Relaxed structures from a DFT study of interstitial O near the interface of SiO2 on 4H-SiC(11-20)

They can include metastable forms and reference structures, such as a clean host or a free molecule. Learned potentials proposed many of the starting structures, and made any amorphous part.

A periodic cell (C80H4O58Si106, charge -2), relaxed in r2SCAN:
248
Lattice="10.6618 0 0 0 10.0772 0 0.455 0.5969 26.1351" pbc="T T T"
C 8.118 2.109 0.534
Si 2.804 0.161 0.602
C 2.835 2.086 0.584
C 4.569 7.098 0.64
Si 8.12 0.227 0.739
Si 6.358 2.805 0.706
C 6.382 4.658 0.702
Si 4.639 5.2 0.662
Si 9.928 5.357 0.748
C 10.049 7.227 0.748
Si 6.372 7.652 0.695
C 1.082 9.522 0.743
C 6.418 9.543 0.662
Si 1.038 2.652 0.777
C 0.953 4.542 0.781
Si 1.163 7.679 0.871
Si 9.024 2.746 2.11
Si 0.126 0.184 2.207
Si 5.458 0.188 2.154
C 5.482 2.076 2.232
Si 3.723 2.695 2.16
C 3.706 4.576 2.208
C 9.035 4.633 2.245
Si 7.25 5.24 2.207
Si 3.73 7.726 2.219
Si 9.051 7.78 2.223
C 3.683 9.635 2.184
C 0.127 2.069 2.264
Si 1.935 5.181 2.263
C 7.281 7.128 2.255
C 9.023 9.667 2.252
C 1.992 7.052 2.362
Si 2.807 0.185 3.723
C 2.805 2.078 3.726
C 8.141 2.105 3.715
Si 6.36 2.71 3.748
Si 4.596 5.215 3.741
C 6.36 9.638 3.729
Si 8.132 0.212 3.752
Si 1.022 2.698 3.776
C 1.027 4.579 3.803
C 6.366 4.595 3.775
Si 9.914 5.227 3.772
C 4.618 7.117 3.762
C 9.926 7.128 3.783
Si 1.044 7.733 3.802
Si 6.388 7.749 3.757
C 1.036 9.624 3.756
Si 0.138 0.183 5.288
Si 5.469 0.188 5.265
C 0.134 2.075 5.317
C 5.47 2.08 5.299
Si 3.693 2.702 5.266
Si 9.021 2.71 5.269
C 3.697 4.591 5.296
C 9.026 4.596 5.315
Si 1.922 5.219 5.312
Si 7.249 5.225 5.294
C 1.93 7.115 5.339
C 7.26 7.122 5.31
Si 3.706 7.74 5.282
Si 9.031 7.748 5.299
C 3.694 9.63 5.28
C 9.02 9.64 5.301
Si 2.803 0.183 6.813
Si 8.131 0.188 6.825
C 2.8 2.078 6.819
C 8.13 2.083 6.827
Si 1.022 2.702 6.843
Si 6.353 2.704 6.829
C 6.359 4.592 6.844
Si 4.585 5.221 6.825
Si 9.915 5.224 6.837
C 4.59 7.117 6.828
C 9.92 7.121 6.846
Si 1.034 7.742 6.848
Si 6.365 7.743 6.824
C 1.025 9.631 6.84
C 6.354 9.633 6.822
C 1.028 4.59 6.858
C 5.461 2.079 8.378
C 10.79 2.08 8.395
Si 3.683 2.7 8.354
Si 9.014 2.705 8.367
C 3.693 4.589 8.373
C 9.024 4.593 8.378
Si 1.918 5.221 8.383
Si 7.248 5.223 8.369
C 1.922 7.117 8.388
C 7.254 7.118 8.366
Si 3.698 7.739 8.352
Si 9.028 7.743 8.369
C 3.686 9.628 8.362
C 9.016 9.633 8.372
Si 5.463 10.261 8.354
Si 10.793 10.263 8.372
C 2.787 2.073 9.89
C 8.12 2.079 9.915
Si 1.013 2.703 9.935
Si 6.343 2.701 9.917
C 1.03 4.59 9.93
C 6.361 4.59 9.915
Si 4.585 5.217 9.905
Si 9.917 5.222 9.905
C 4.591 7.112 9.882
C 9.924 7.117 9.909
Si 1.033 7.743 9.914
Si 6.367 7.742 9.888
C 1.012 9.636 9.92
C 6.345 9.632 9.9
Si 2.79 10.257 9.896
Si 8.123 10.261 9.902
Si 3.665 2.693 11.419
C 3.695 4.575 11.448
C 9.033 4.592 11.444
Si 7.255 5.22 11.441
C 1.927 7.116 11.446
C 7.279 7.117 11.414
Si 3.701 7.726 11.406
Si 9.049 7.746 11.442
C 3.674 9.617 11.438
C 9.004 9.634 11.443
Si 5.44 10.266 11.43
C 5.443 2.081 11.465
C 10.771 2.093 11.505
Si 9 2.703 11.453
Si 1.927 5.221 11.463
Si 10.778 10.27 11.46
C 2.731 2.05 12.903
C 4.645 7.049 12.874
Si 6.38 7.751 12.916
C 8.083 2.059 12.992
Si 6.329 2.703 13.021
C 1.079 4.632 13.039
C 6.376 4.583 12.996
Si 4.595 5.172 12.992
Si 9.947 5.239 12.961
C 9.951 7.123 12.988
Si 1.069 7.753 12.997
C 0.991 9.631 12.997
C 6.3 9.643 12.96
Si 2.755 10.247 12.97
Si 8.08 10.238 12.976
Si 1.012 2.735 13.06
Si 3.562 2.614 14.428
C 7.258 7.17 14.448
Si 3.845 7.695 14.368
C 5.347 2.058 14.542
Si 8.969 2.737 14.452
C 9.031 4.615 14.469
Si 7.283 5.312 14.472
C 2.068 7.214 14.514
Si 9.016 7.705 14.514
C 3.705 9.535 14.454
C 8.983 9.563 14.458
Si 5.431 10.242 14.541
Si 10.694 10.221 14.508
C 10.716 2.041 14.595
C 3.723 4.514 14.586
Si 1.987 5.337 14.591
H 8.491 9.937 15.364
H 2.864 2.095 15.619
O 4.753 7.278 15.69
O 6.438 5.008 15.83
O 0.952 5.05 15.812
O 9.694 6.917 15.833
O 3.054 9.485 15.785
O 6.187 9.492 15.783
O 5.463 2.697 15.864
Si 10.005 5.305 15.916
Si 6.29 7.845 15.901
O 0.558 9.461 15.853
O 8.444 2.339 15.97
O 0.325 2.415 16.012
Si 4.992 4.294 15.997
Si 1.784 8.403 15.96
Si 9.67 2.78 16.981
O 9.598 4.41 17.216
O 6.991 7.508 17.286
O 1.664 7.575 17.321
O 4.398 4.631 17.441
O 9.654 2.031 18.373
Si 1.728 7.68 18.945
Si 7.068 7.894 18.874
Si 4.519 4.162 18.988
O 3.712 2.784 19.118
O 8.599 8.371 19.128
O 5.888 8.996 19.114
O 3.3 7.989 19.182
O 6.052 3.92 19.368
O 0.576 8.714 19.389
O 3.822 10.387 19.564
O 1.458 6.284 19.73
O 6.555 6.594 19.665
Si 4.436 8.941 19.829
Si 9.309 1.9 19.964
O 3.822 5.221 19.962
Si 3.311 1.662 20.192
Si 9.79 8.873 20.155
O 1.708 1.72 20.341
O 7.805 2.349 20.267
O 9.548 10.462 20.371
Si 6.922 3.62 20.706
O 10.197 2.935 20.824
Si 2.473 5.567 20.784
O 7.701 4.947 21.184
O 1.768 4.226 21.331
Si 6.913 6.379 21.269
Si 1.037 2.78 21.361
O 4.539 8.557 21.389
O 7.589 7.767 21.602
O 9.916 8.18 21.586
O 3.86 1.832 21.69
O 5.971 3.238 21.93
O 2.929 6.535 22.005
O 5.531 6.214 22.134
Si 4.34 7.281 22.372
Si 5.069 2.167 22.699
O 1.129 2.182 22.865
Si 8.782 8.032 22.853
O 5.9 0.845 23.034
O 7.981 9.414 23.327
O 8.303 6.574 23.516
O 4.359 7.844 23.886
Si 7.206 0.551 23.97
O 8.099 1.914 23.956
O 4.481 2.83 24.038
O 10.053 3.649 24.005
O 10.104 8.258 23.98
Si 0.879 3.077 24.188
O 2.214 4.016 24.353
O 7.605 4.415 24.467
Si 8.655 3.216 24.745
Si 7.986 5.973 25.029
Si 3.643 3.663 25.116
Si 3.965 8.342 25.364
Si 10.281 8.964 25.367
O 6.453 10.473 25.441
O 4.317 5.094 25.507
O 0.983 9.928 25.52
O 3.856 9.984 25.461
O 9.482 5.59 25.622
O 7.583 7.544 25.588
O 9.189 10.145 25.588
O 0.778 2.437 25.673
H 6.008 2.861 25.746
O 2.484 7.73 25.715
H 1.932 5.524 26.039

A periodic cell (C80H4O58Si106, charge +1, net moment 1 μB), relaxed in HSE06:
248
Lattice="10.6618 0 0 0 10.0772 0 0.455 0.5969 26.1351" pbc="T T T"
C 8.085 2.142 0.531
Si 2.784 0.164 0.648
C 2.798 2.09 0.6
Si 8.102 0.218 0.741
Si 4.542 5.211 0.748
C 4.533 7.096 0.69
C 10.02 7.234 0.734
Si 6.313 7.664 0.732
C 6.398 9.549 0.653
Si 0.999 2.652 0.781
Si 6.309 2.739 0.79
C 0.921 4.547 0.787
C 6.321 4.608 0.82
Si 9.913 5.362 0.804
C 1.062 9.531 0.776
Si 1.151 7.685 0.913
Si 0.114 0.185 2.247
Si 5.428 0.165 2.191
Si 3.671 2.681 2.202
Si 9.013 2.75 2.164
Si 9.031 7.784 2.248
C 3.658 9.631 2.212
C 9.002 9.674 2.24
C 0.101 2.07 2.269
C 5.44 2.053 2.262
C 3.668 4.564 2.256
C 9.012 4.638 2.278
Si 1.895 5.176 2.306
Si 7.236 5.239 2.337
C 7.254 7.121 2.25
Si 3.697 7.728 2.278
C 1.963 7.044 2.387
C 2.776 2.069 3.747
C 8.114 2.099 3.719
C 6.342 9.628 3.736
Si 2.784 0.178 3.766
Si 8.111 0.205 3.774
Si 0.997 2.691 3.808
Si 6.333 2.693 3.795
C 1.001 4.571 3.826
C 6.331 4.581 3.819
Si 4.56 5.211 3.8
Si 9.899 5.227 3.822
C 4.596 7.109 3.788
C 9.902 7.127 3.786
Si 1.021 7.731 3.841
Si 6.362 7.744 3.792
C 1.012 9.62 3.776
Si 0.118 0.175 5.321
Si 5.448 0.174 5.297
C 0.111 2.065 5.328
C 5.446 2.066 5.315
Si 3.668 2.69 5.302
Si 9.003 2.701 5.3
C 3.672 4.58 5.323
C 9.004 4.588 5.332
Si 7.23 5.216 5.346
C 7.242 7.11 5.316
Si 3.684 7.731 5.322
Si 9.011 7.742 5.325
C 3.674 9.62 5.297
C 9 9.632 5.302
Si 1.9 5.21 5.351
C 1.909 7.105 5.354
Si 2.783 0.171 6.843
Si 8.113 0.176 6.845
C 2.779 2.065 6.833
C 8.111 2.07 6.833
C 4.574 7.103 6.842
C 9.904 7.109 6.85
Si 6.346 7.731 6.848
C 6.339 9.619 6.829
Si 1.004 2.69 6.869
Si 6.335 2.69 6.857
C 1.01 4.578 6.873
C 6.34 4.578 6.863
Si 4.566 5.21 6.862
Si 9.899 5.214 6.866
Si 1.016 7.731 6.877
C 1.007 9.619 6.852
C 5.444 2.062 8.385
C 10.774 2.065 8.403
Si 3.668 2.685 8.376
Si 9.001 2.69 8.384
C 3.678 4.573 8.389
C 9.01 4.578 8.387
Si 1.905 5.207 8.408
Si 7.236 5.208 8.394
C 1.91 7.102 8.398
C 7.242 7.102 8.368
Si 3.683 7.725 8.377
Si 9.014 7.729 8.386
C 3.672 9.613 8.373
C 9.003 9.618 8.374
Si 5.447 10.246 8.373
Si 10.778 10.249 8.393
C 2.774 2.054 9.897
C 8.107 2.061 9.914
Si 6.332 2.683 9.928
C 1.019 4.573 9.941
C 6.349 4.571 9.923
Si 4.575 5.2 9.925
Si 9.908 5.205 9.919
C 4.583 7.093 9.89
C 9.916 7.099 9.909
Si 1.022 7.726 9.932
Si 6.356 7.724 9.898
C 1.002 9.617 9.927
C 6.336 9.613 9.902
Si 2.778 10.24 9.913
Si 8.111 10.243 9.912
Si 1.002 2.686 9.95
Si 3.657 2.674 11.427
C 9.026 4.571 11.445
Si 7.25 5.2 11.45
C 7.275 7.095 11.408
Si 3.693 7.707 11.417
Si 9.044 7.727 11.446
C 3.667 9.597 11.444
C 8.998 9.613 11.441
Si 5.431 10.246 11.434
C 5.432 2.059 11.462
C 10.763 2.073 11.506
Si 8.993 2.683 11.453
C 3.687 4.555 11.457
Si 1.922 5.203 11.476
C 1.922 7.096 11.455
Si 10.771 10.251 11.47
C 2.724 2.027 12.903
C 4.641 7.027 12.879
Si 6.375 7.73 12.905
C 8.075 2.034 12.978
Si 6.322 2.677 13.013
C 1.078 4.612 13.047
C 6.37 4.558 12.998
Si 4.591 5.149 13
Si 9.947 5.219 12.959
C 9.954 7.1 12.983
Si 1.069 7.733 13.009
C 0.989 9.608 13.001
C 6.297 9.619 12.955
Si 2.752 10.225 12.977
Si 8.077 10.214 12.973
Si 1.007 2.713 13.059
Si 3.562 2.588 14.422
Si 8.969 2.713 14.425
C 7.263 7.145 14.425
Si 3.848 7.677 14.373
C 5.349 2.035 14.532
C 9.03 4.593 14.461
Si 7.283 5.288 14.464
C 2.071 7.198 14.539
Si 9.021 7.683 14.501
C 3.702 9.518 14.466
C 8.982 9.54 14.454
Si 5.429 10.222 14.529
Si 10.692 10.196 14.507
C 10.715 2.018 14.584
C 3.724 4.489 14.598
Si 1.988 5.316 14.599
H 8.486 9.915 15.356
H 2.881 2.07 15.625
O 4.766 7.267 15.699
O 5.499 2.667 15.829
O 0.953 5.046 15.823
O 6.436 5.006 15.832
O 9.689 6.897 15.826
Si 6.301 7.832 15.849
O 3.061 9.479 15.781
O 6.196 9.474 15.774
O 8.444 2.315 15.943
Si 10.006 5.289 15.901
O 0.558 9.438 15.86
O 0.327 2.408 15.974
Si 5.014 4.248 15.981
Si 1.798 8.403 15.974
Si 9.673 2.773 16.922
O 9.601 4.386 17.199
O 7.059 7.508 17.234
O 1.739 7.649 17.4
O 4.462 4.5 17.468
O 9.646 2.007 18.314
Si 7.315 8.021 18.721
O 8.687 8.832 18.93
Si 4.665 4.165 19.021
Si 1.808 7.745 19.007
O 5.993 8.78 19.202
O 8.502 6.013 19.277
O 3.349 8.102 19.326
O 4.052 2.723 19.355
O 6.226 4.193 19.434
O 0.664 8.786 19.486
O 7.438 6.669 19.726
Si 9.386 2.034 19.898
O 3.912 5.266 19.912
O 1.558 6.389 19.867
Si 4.598 8.843 19.999
Si 9.85 9.122 20.033
O 4.145 10.363 20.003
O 1.821 1.757 20.3
O 7.862 2.375 20.268
Si 3.432 1.648 20.362
O 9.756 0.584 20.463
O 10.309 3.114 20.655
Si 6.959 3.606 20.738
Si 2.608 5.579 20.801
Si 1.101 2.839 21.275
O 1.895 4.24 21.323
O 9.545 8.311 21.394
O 4.917 8.227 21.455
O 7.817 4.689 21.602
O 5.856 3.18 21.821
O 3.679 1.874 21.944
O 3.163 6.39 22.103
Si 4.535 7.121 22.554
O 5.755 6.04 22.721
Si 5.004 2.206 22.761
O 0.999 2.271 22.803
Si 7.3 5.618 22.779
Si 8.96 8.316 22.881
O 8.227 6.883 23.035
O 5.863 0.889 23.058
O 7.932 9.518 23.204
Si 7.163 0.635 23.977
O 8.004 2.058 23.959
O 10.011 3.763 24.023
O 4.388 7.878 23.963
O 10.175 8.371 23.955
O 4.596 2.95 24.118
Si 0.858 3.131 24.152
O 2.224 4.009 24.337
O 7.565 4.772 24.29
Si 8.687 3.251 24.793
Si 3.623 3.683 25.158
Si 3.937 8.362 25.419
Si 10.298 9.022 25.418
O 6.462 10.497 25.442
O 7.461 7.476 25.545
O 3.853 9.998 25.508
O 9.124 10.145 25.535
O 0.717 2.498 25.64
O 4.286 5.119 25.565
Si 7.771 5.88 25.603
O 0.948 9.999 25.571
H 6.039 2.939 25.718
O 9.353 5.591 25.703
O 2.447 7.763 25.729
H 1.901 5.545 26.053

A periodic cell (C80H4O58Si106), relaxed in HSE06:
248
Lattice="10.6618 0 0 0 10.0772 0 0.455 0.5969 26.1351" pbc="T T T"
C 8.115 2.111 0.547
Si 2.812 0.139 0.634
C 2.84 2.062 0.595
C 6.425 9.514 0.616
Si 8.126 0.205 0.735
Si 4.581 5.176 0.739
C 4.56 7.064 0.673
Si 6.352 7.613 0.674
Si 1.035 2.624 0.779
Si 6.341 2.719 0.785
C 0.944 4.521 0.796
C 6.346 4.588 0.84
Si 9.933 5.344 0.812
C 10.062 7.212 0.768
C 1.091 9.504 0.767
Si 1.188 7.66 0.909
Si 5.456 0.139 2.167
Si 0.135 0.163 2.236
Si 3.705 2.656 2.195
Si 9.029 2.721 2.154
C 7.278 7.101 2.233
C 3.682 9.605 2.206
C 9.022 9.651 2.246
C 0.128 2.047 2.271
C 5.469 2.027 2.268
C 3.691 4.54 2.255
C 9.035 4.612 2.289
Si 1.919 5.151 2.304
Si 7.258 5.217 2.327
Si 3.728 7.702 2.262
Si 9.054 7.764 2.253
C 1.994 7.021 2.389
C 2.797 2.05 3.746
C 8.137 2.081 3.731
C 6.361 9.609 3.731
Si 2.805 0.158 3.755
Si 8.131 0.188 3.77
Si 1.017 2.671 3.803
Si 6.355 2.674 3.791
C 1.021 4.553 3.831
C 6.353 4.564 3.826
Si 4.583 5.191 3.793
Si 9.917 5.206 3.822
C 4.619 7.091 3.786
C 9.921 7.107 3.799
Si 1.041 7.711 3.836
Si 6.385 7.725 3.774
C 1.033 9.601 3.774
Si 0.135 0.162 5.315
Si 5.465 0.161 5.288
C 0.129 2.052 5.331
C 5.464 2.053 5.32
Si 3.686 2.676 5.297
Si 9.018 2.687 5.3
C 3.689 4.567 5.325
C 9.02 4.574 5.342
Si 1.916 5.197 5.349
Si 7.245 5.202 5.346
C 7.257 7.098 5.318
Si 3.702 7.717 5.315
Si 9.027 7.728 5.327
C 3.691 9.606 5.297
C 9.015 9.619 5.308
C 1.926 7.092 5.359
Si 2.797 0.163 6.838
Si 8.126 0.168 6.844
C 2.793 2.057 6.835
C 8.124 2.062 6.841
C 4.586 7.095 6.847
Si 6.359 7.723 6.848
C 6.35 9.611 6.834
Si 1.016 2.681 6.867
Si 6.347 2.682 6.858
C 1.022 4.57 6.878
C 6.352 4.571 6.872
Si 4.579 5.201 6.86
Si 9.91 5.205 6.87
C 9.915 7.101 6.862
Si 1.029 7.722 6.876
C 1.02 9.611 6.854
C 5.453 2.059 8.393
C 10.783 2.062 8.407
Si 3.676 2.682 8.376
Si 9.008 2.687 8.387
C 3.686 4.57 8.393
C 9.017 4.575 8.397
Si 1.912 5.204 8.41
Si 7.242 5.205 8.401
C 1.916 7.1 8.406
C 7.247 7.1 8.383
Si 3.691 7.721 8.377
Si 9.021 7.727 8.392
C 3.68 9.61 8.377
C 9.01 9.615 8.382
Si 5.456 10.242 8.376
Si 10.786 10.246 8.392
C 2.778 2.056 9.901
C 8.111 2.064 9.924
Si 6.336 2.685 9.936
C 1.022 4.575 9.946
C 6.352 4.574 9.936
Si 4.577 5.202 9.928
Si 9.909 5.208 9.926
C 4.585 7.095 9.9
C 9.916 7.102 9.924
Si 1.024 7.728 9.935
Si 6.359 7.726 9.914
C 1.005 9.62 9.931
C 6.339 9.615 9.915
Si 2.783 10.241 9.914
Si 8.115 10.246 9.916
Si 1.005 2.688 9.951
Si 3.657 2.68 11.431
C 7.27 7.104 11.441
Si 3.693 7.713 11.424
Si 5.431 10.252 11.448
C 5.433 2.066 11.476
C 10.761 2.081 11.509
Si 8.991 2.691 11.462
C 3.685 4.562 11.461
C 9.024 4.579 11.456
Si 1.919 5.211 11.48
Si 7.247 5.207 11.465
C 1.918 7.105 11.465
Si 9.04 7.736 11.458
C 3.667 9.603 11.45
C 8.996 9.622 11.451
Si 10.77 10.259 11.471
C 2.719 2.037 12.906
C 4.635 7.037 12.892
Si 6.369 7.741 12.947
C 8.071 2.049 12.993
Si 6.316 2.688 13.031
C 6.364 4.571 13.017
Si 4.584 5.16 13.004
Si 9.936 5.234 12.97
C 9.938 7.116 13.001
Si 1.056 7.748 13.014
C 0.983 9.623 13.004
C 6.293 9.631 12.978
Si 2.749 10.236 12.98
Si 8.071 10.229 12.981
Si 1.002 2.727 13.06
C 1.067 4.626 13.051
Si 3.553 2.598 14.427
Si 8.963 2.735 14.441
Si 3.831 7.689 14.379
C 9.019 4.615 14.475
Si 7.267 5.303 14.494
C 2.053 7.218 14.541
C 7.242 7.163 14.497
Si 9.003 7.706 14.524
C 3.697 9.531 14.472
C 8.971 9.561 14.463
Si 10.68 10.224 14.504
C 5.341 2.045 14.554
C 10.708 2.045 14.589
C 3.707 4.501 14.588
Si 1.976 5.334 14.599
Si 5.427 10.226 14.56
H 8.48 9.939 15.367
H 2.863 2.086 15.626
O 4.72 7.264 15.711
O 5.465 2.694 15.848
O 0.944 5.074 15.826
O 9.679 6.929 15.845
O 3.05 9.498 15.783
O 6.171 9.465 15.813
O 6.407 5.016 15.853
Si 9.998 5.324 15.91
Si 6.248 7.821 15.947
O 0.55 9.48 15.854
O 8.448 2.345 15.965
O 0.324 2.446 15.973
Si 4.971 4.277 15.985
Si 1.777 8.436 15.969
Si 9.68 2.818 16.937
O 9.586 4.435 17.209
O 4.345 4.566 17.436
O 6.813 7.484 17.432
O 1.669 7.702 17.395
O 9.705 2.101 18.346
Si 6.994 8.252 18.849
O 9.428 8.763 18.757
O 8.152 9.421 18.764
Si 4.572 4.148 18.972
Si 1.883 7.737 18.985
O 5.715 9.173 19.131
O 4.16 2.614 19.184
O 3.476 7.842 19.226
O 6.13 4.284 19.345
O 1.076 8.959 19.669
O 3.446 10.327 19.677
O 1.467 6.389 19.779
Si 9.367 2.134 19.918
Si 4.324 9.026 19.901
O 3.695 5.045 19.963
O 7.281 7.271 20.088
Si 10.229 9.278 20.112
Si 3.321 1.731 20.221
O 1.784 2.193 20.24
O 7.818 2.458 20.194
O 9.866 0.715 20.471
Si 6.924 3.723 20.64
O 10.184 3.249 20.746
Si 2.479 5.653 20.819
O 7.771 4.965 21.206
Si 0.995 3.05 21.352
Si 7.231 6.452 21.491
O 9.873 8.493 21.457
O 4.561 8.725 21.466
O 1.659 4.497 21.566
O 3.819 1.803 21.75
O 5.903 3.297 21.799
O 3.083 6.614 21.974
O 5.716 6.454 22.07
Si 4.44 7.398 22.379
Si 5.065 2.238 22.662
O 8.17 7.055 22.652
O 1.03 2.3 22.799
Si 9.049 8.39 22.83
O 5.955 0.953 23.001
O 8.042 9.602 23.152
Si 7.233 0.674 23.947
O 4.423 7.85 23.927
O 8.122 2.028 23.97
O 4.546 2.904 24.028
O 10.147 8.259 24.014
O 10.069 3.774 24.082
Si 0.88 3.124 24.184
O 2.243 4.006 24.376
O 7.617 4.556 24.462
Si 8.675 3.308 24.785
Si 3.662 3.649 25.137
Si 3.972 8.328 25.393
Si 10.314 8.967 25.443
O 6.505 10.469 25.396
Si 7.781 5.781 25.537
O 7.456 7.398 25.483
O 3.884 9.965 25.499
O 4.338 5.074 25.555
O 0.979 9.939 25.562
O 9.164 10.102 25.557
O 0.778 2.436 25.65
O 9.388 5.636 25.716
O 2.483 7.73 25.725
H 6.028 2.882 25.75
H 1.922 5.517 26.061

A periodic cell (C80H4O58Si106, charge -1, net moment 1 μB), relaxed in HSE06:
248
Lattice="10.6618 0 0 0 10.0772 0 0.455 0.5969 26.1351" pbc="T T T"
C 8.099 2.099 0.546
Si 2.792 0.149 0.642
C 2.816 2.071 0.608
C 6.407 9.507 0.635
Si 8.107 0.2 0.741
Si 4.572 5.18 0.725
C 4.54 7.07 0.667
Si 6.335 7.611 0.684
Si 1.018 2.635 0.787
Si 6.328 2.722 0.774
C 0.931 4.53 0.797
C 6.34 4.592 0.817
Si 9.918 5.35 0.796
C 10.045 7.218 0.772
C 1.072 9.513 0.78
Si 1.164 7.67 0.923
Si 9.013 2.724 2.145
Si 5.443 0.144 2.169
Si 0.117 0.171 2.24
Si 3.692 2.664 2.192
C 3.683 4.549 2.247
C 7.265 7.101 2.239
C 3.669 9.613 2.208
C 5.455 2.034 2.263
C 0.11 2.054 2.276
C 9.022 4.616 2.276
Si 1.91 5.16 2.298
Si 7.245 5.219 2.309
Si 3.715 7.708 2.256
Si 9.039 7.767 2.251
C 9.008 9.653 2.251
C 1.983 7.029 2.395
C 2.786 2.058 3.744
C 8.124 2.087 3.725
C 6.35 9.615 3.73
Si 2.794 0.166 3.752
Si 8.119 0.195 3.767
Si 1.005 2.68 3.8
Si 6.343 2.681 3.782
C 1.012 4.561 3.824
C 6.344 4.57 3.813
Si 4.574 5.199 3.782
Si 9.906 5.212 3.808
C 4.609 7.098 3.779
C 9.912 7.112 3.793
Si 1.031 7.719 3.834
Si 6.375 7.73 3.77
C 1.021 9.609 3.774
Si 0.125 0.17 5.31
Si 5.456 0.169 5.28
C 0.119 2.06 5.327
C 5.454 2.061 5.311
Si 3.677 2.685 5.289
Si 9.008 2.695 5.29
C 3.682 4.575 5.314
C 9.013 4.581 5.329
Si 1.909 5.205 5.339
Si 7.238 5.209 5.33
C 7.251 7.105 5.308
Si 3.695 7.725 5.306
Si 9.019 7.735 5.318
C 3.682 9.614 5.291
C 9.007 9.626 5.302
C 1.919 7.1 5.352
Si 2.79 0.172 6.83
Si 8.119 0.177 6.836
C 2.785 2.066 6.825
C 8.117 2.07 6.831
Si 6.341 2.691 6.846
Si 4.574 5.21 6.847
C 4.582 7.104 6.834
C 9.912 7.109 6.848
Si 6.355 7.731 6.834
C 1.014 9.62 6.846
C 6.344 9.62 6.82
Si 1.009 2.69 6.859
C 1.017 4.578 6.867
C 6.347 4.579 6.856
Si 9.906 5.214 6.856
Si 1.024 7.731 6.867
C 5.449 2.069 8.377
C 10.778 2.071 8.396
Si 3.672 2.692 8.364
Si 9.004 2.696 8.376
C 3.684 4.58 8.378
C 9.015 4.584 8.38
Si 1.911 5.213 8.396
Si 7.241 5.215 8.382
C 1.916 7.109 8.391
C 7.248 7.109 8.36
Si 3.69 7.731 8.364
Si 9.02 7.736 8.377
C 3.677 9.62 8.363
C 9.007 9.624 8.369
Si 5.452 10.253 8.36
Si 10.782 10.255 8.382
C 2.776 2.067 9.885
C 8.109 2.074 9.909
Si 1.004 2.697 9.941
Si 6.335 2.697 9.918
C 1.023 4.585 9.929
C 6.354 4.585 9.912
Si 4.58 5.214 9.912
Si 9.912 5.218 9.91
C 4.588 7.107 9.88
C 9.92 7.112 9.902
Si 1.027 7.738 9.921
Si 6.361 7.737 9.889
C 1.004 9.63 9.916
C 6.338 9.626 9.888
Si 2.781 10.252 9.901
Si 8.113 10.256 9.903
Si 3.658 2.693 11.415
Si 8.993 2.702 11.449
C 3.69 4.574 11.441
C 9.028 4.589 11.435
Si 7.252 5.221 11.439
C 1.926 7.114 11.442
C 7.278 7.116 11.399
Si 3.698 7.725 11.409
Si 9.047 7.745 11.439
C 3.668 9.616 11.43
C 8.997 9.632 11.432
Si 5.432 10.265 11.42
C 5.433 2.079 11.451
C 10.761 2.09 11.496
Si 1.925 5.22 11.463
Si 10.77 10.267 11.459
C 2.721 2.05 12.886
C 4.645 7.052 12.868
Si 6.38 7.754 12.905
C 6.293 9.646 12.935
C 8.075 2.059 12.975
Si 1.005 2.735 13.05
Si 6.323 2.707 13.004
C 1.077 4.633 13.028
C 6.374 4.587 12.981
Si 4.595 5.177 12.985
Si 9.947 5.244 12.951
C 9.956 7.125 12.971
Si 1.072 7.754 12.997
C 0.986 9.63 12.984
Si 2.747 10.247 12.964
Si 8.072 10.238 12.967
Si 3.559 2.622 14.405
Si 8.968 2.744 14.428
C 9.031 4.622 14.449
C 7.261 7.183 14.421
Si 3.864 7.706 14.374
C 3.69 9.545 14.447
C 8.98 9.567 14.441
C 5.34 2.071 14.51
Si 7.285 5.33 14.456
C 2.08 7.22 14.513
Si 9.015 7.709 14.499
Si 10.688 10.222 14.494
Si 5.415 10.257 14.508
C 10.714 2.044 14.578
C 3.724 4.519 14.567
Si 1.993 5.343 14.579
H 8.485 9.93 15.35
H 2.87 2.103 15.602
O 4.787 7.316 15.687
O 6.189 9.543 15.736
O 5.47 2.696 15.814
O 6.439 5.014 15.803
O 0.959 5.056 15.793
O 9.72 6.923 15.794
O 0.558 9.462 15.835
O 3.049 9.494 15.762
O 8.45 2.35 15.945
Si 10.013 5.316 15.891
Si 6.329 7.902 15.902
O 0.326 2.425 15.967
Si 5.007 4.289 15.962
Si 1.786 8.411 15.957
Si 9.679 2.803 16.935
O 9.619 4.419 17.186
O 7.157 7.669 17.206
O 1.675 7.612 17.343
O 4.421 4.596 17.412
O 9.671 2.059 18.33
O 7.352 6.088 18.772
Si 7.223 7.73 18.941
Si 4.487 4.161 18.958
Si 1.685 7.735 18.964
O 5.783 8.577 18.995
O 8.616 8.643 18.99
O 3.627 2.816 19.106
O 3.184 8.149 19.301
O 0.559 8.789 19.39
O 5.965 3.87 19.462
O 4.142 10.455 19.668
O 1.444 6.351 19.793
Si 4.491 8.897 19.85
Si 9.362 2.023 19.916
O 3.835 5.309 19.869
Si 9.756 9.056 20.029
Si 3.391 1.662 20.196
O 7.869 2.453 20.271
O 9.63 0.539 20.409
O 1.788 1.632 20.402
O 10.312 3.044 20.724
Si 6.924 3.662 20.729
O 7.21 7.519 20.662
Si 2.517 5.595 20.755
O 7.71 4.975 21.205
Si 1.115 2.79 21.316
O 1.881 4.215 21.294
O 4.595 8.528 21.425
O 9.742 8.34 21.481
O 3.895 1.978 21.695
Si 7.179 6.394 21.764
O 6.084 3.267 22.038
O 3.031 6.479 22.022
O 5.668 6.275 22.378
Si 4.397 7.277 22.416
Si 5.093 2.226 22.716
O 1.086 2.243 22.852
Si 8.992 8.267 22.89
O 5.884 0.869 23.042
O 8.186 6.86 22.973
O 7.974 9.484 23.215
O 4.315 7.872 23.92
Si 7.187 0.597 23.955
O 8.082 1.955 23.983
O 10.167 8.27 24.019
O 4.5 2.839 24.082
O 10.037 3.71 24.057
Si 0.866 3.107 24.186
O 2.211 4.023 24.383
O 7.602 4.507 24.477
Si 8.645 3.249 24.767
Si 3.63 3.65 25.142
Si 3.933 8.338 25.392
Si 10.307 8.973 25.442
O 6.468 10.442 25.423
Si 7.784 5.78 25.496
O 7.453 7.402 25.512
O 3.851 9.975 25.51
O 4.318 5.072 25.552
O 0.965 9.953 25.576
O 9.147 10.094 25.571
O 0.76 2.446 25.667
O 9.391 5.637 25.688
O 2.452 7.734 25.746
H 6.011 2.869 25.751
H 1.91 5.519 26.059
